According to Meep, on r²SCAN, Sr2IrO3 [Immm] has a dense L/S contrast of the mask of 99.9 % and a mask ΔBF between two pitches of 16.2 nm.